First-principles data

When antimony at the selenium position in rhombohedral ordered SnS0.5Se0.5 (space group R-3m, #166) (on 1 of 7 sublattice sites) is calculated with RPBE (remark: doubtful: it includes the strain energy of another functional's geometry), the substitution energy is 0.89 eV.

When copper at the palladium position in cubic palladium diselenide (space group Pa-3, #205) (on 1 of 8 sublattice sites) is calculated with PBEsol, the substitution energy is 0.52 eV.

When aluminum at the silicon position in orthorhombic TiPtSi (space group Pnma, #62) (on 1 of 8 sublattice sites) is calculated with r2SCAN+SOC (remark: doubtful: it includes the strain energy of another functional's geometry), the substitution energy is 0.58 eV.

When magnesium at the silver position in cubic Li2AgSn (space group F-43m, #216) (on 1 of 8 sublattice sites) is calculated with PBE, the substitution energy is 0.08 eV.

When boron at the silicon position (site 1 of 15) in trigonal ordered Ge0.0625Si0.9375 (space group P3m1, #156) (on 1 of 45 sublattice sites) is calculated with PBEsol, the substitution energy is 0.69 eV.

When arsenic at the sulfur position in trigonal Cd3S2Se (space group P-3m1, #164) (on 1 of 8 sublattice sites) is calculated with r2SCAN+D3(BJ), the substitution energy is 2.32 eV.

When antimony at the phosphorus position in trigonal palladium thiophosphate (space group P-3m1, #164) (on 1 of 4 sublattice sites) is calculated with PBE (remark: doubtful: it includes the strain energy of another functional's geometry), the substitution energy is 1.44 eV.

We ran r²SCAN on germanium at the phosphorus position (site 1 of 4) in rhombohedral ordered AlP0.8As0.2 (space group R3m, #160) (on 1 of 12 sublattice sites) (remark: doubtful: it includes the strain energy of another functional's geometry) and found that its substitution energy is 2.64 eV.

We ran PBEsol on In substituting for Al (12-fold site) in IrCuAl2 (space group Cmme) (under +1.2% of biaxial strain in the (010) plane (on the ordered crystal's own axes), 1 in 16) and found that its substitution energy is 1.70 eV.

When magnesium at the silver position in orthorhombic AgCdVO4 (space group Pnma, #62) (on 1 of 4 sublattice sites) is calculated with PBE, the substitution energy is -2.98 eV.

We ran PBEsol on boron at the silicon position (next to 4 Si) in cubic Si5C3 (space group P-43m, #215) (on 1 of 20 sublattice sites) (remark: doubtful) and found that its substitution energy is -1.69 eV.

When hafnium at the titanium position in hexagonal Zr3Ti2Si3 (space group P6_3/mcm, #193) (on 1 of 8 sublattice sites) is calculated with r²SCAN, the substitution energy is 0.22 eV.

We ran MACE-MPA-0+D3(BJ) (machine-learned potential) on germanium at the gallium position in 2H β-gallium(II) selenide (on 1 of 16 sublattice sites) and found that its substitution energy is 0.95 eV.

When lithium at the zinc position (site 2 of 2) in tetragonal Zn3P2S8 (space group P-4n2, #118) (on 1 of 6 sublattice sites) is calculated with PBEsol, the substitution energy is 0.14 eV.

When manganese at the aluminum position (site 2 of 3) in monoclinic In2Ga3Al3N8 (space group Pm, #6) (on 1 of 6 sublattice sites) is calculated with PET-OMat-S (machine-learned potential), the substitution energy is 3.19 eV.

We ran PBEsol on scandium at the hafnium position in tetragonal ordered Zr0.5Hf0.5O2 (space group P-4m2, #115) (on 1 of 4 sublattice sites) (remark: doubtful) and found that its substitution energy is 2.98 eV.

We ran SevenNet-l3i5 (machine-learned potential) on Fe substituting for W in TaWCo6 (space group P4/mmm) (1 in 4) and found that its substitution energy is -0.30 eV.

We ran PET-OMat-S (machine-learned potential) on Ni substituting for Si in WGeSi (space group I4mm) (1 in 9) and found that its substitution energy is 1.15 eV.

When Mo substituting for W (next to 6 S) in WSeS (space group P3m1) (1 in 12) is calculated with PET-OMat-S+D3(BJ) (machine-learned potential), the substitution energy is -0.19 eV.

When nitrogen at the carbon position in trigonal K2PtC2 (space group P-3m1, #164) (on 1 of 12 sublattice sites) is calculated with PBEsol, the substitution energy is -1.00 eV.

We ran r²SCAN on tellurium at the arsenic position (site 4 of 4) in rhombohedral ordered In0.75Ga0.25As (space group R3m, #160) (on 1 of 16 sublattice sites) (remark: doubtful) and found that its substitution energy is 0.58 eV.

We ran LDA on antimony at the silicon position in zircon-type hafnium orthosilicate (on 1 of 8 sublattice sites) (remark: doubtful: it includes the strain energy of another functional's geometry) and found that its substitution energy is 8.66 eV.

When nitrogen at the oxygen position in fluorite thoria (on 1 of 16 sublattice sites) is calculated with PBEsol, the substitution energy is 5.77 eV.

When antimony at the silicon position in tetragonal zinc silicate (space group I-42d, #122) (on 1 of 4 sublattice sites) is calculated with PBEsol (remark: doubtful), the substitution energy is 5.97 eV.

When tungsten at the niobium position in tetragonal niobium phosphide (space group I4_1md, #109) (on 1 of 18 sublattice sites) is calculated with PET-MAD-S 1.6+D3(BJ) (machine-learned potential), the substitution energy is 1.48 eV.

We ran vdW-DF-C09 on Cr substituting for Mo (next to 6 Se) in MoSeTe (space group P-6m2) (1 in 8) (remark: doubtful: it includes the strain energy of another functional's geometry) and found that its substitution energy is 0.95 eV.

When P substituting for C (site 1 of 2) in HfTa2C3 (space group C2/m) (1 in 15) is calculated with AM05 (remark: doubtful: it includes the strain energy of another functional's geometry), the substitution energy is 1.70 eV.

We ran AM05 on lead at the aluminum position in alpha-lithium aluminum oxide (space group R-3m, #166) (biaxially strained by -0.75% in the (0001) plane ({111} in cubic notation), substituted fraction 1/7) (remark: doubtful: it includes the strain energy of another functional's geometry) and found that its substitution energy is 9.94 eV.

We ran PBEsol on bromine at the sulfur position (site 1 of 2) in monoclinic scandium sesquisulfide (space group C2/m, #12) (on 1 of 18 sublattice sites) (remark: doubtful) and found that its substitution energy is 0.05 eV.

When gallium at the germanium position (site 1 of 3) in orthorhombic ordered Ge0.375Si0.625 (space group Pmm2, #25) (on 1 of 12 sublattice sites) is calculated with PBEsol (remark: doubtful), the substitution energy is 0.50 eV.

We ran PBEsol on Li substituting for Hg in beta-HgS (space group F-43m) (1 in 16) and found that its substitution energy is -1.18 eV.

When boron at the silicon position (site 1 of 2) in orthorhombic SnSi2Ge3 (space group Pmn2_1, #31) (on 1 of 8 sublattice sites) is calculated with PET-OMat-S (machine-learned potential), the substitution energy is 0.81 eV.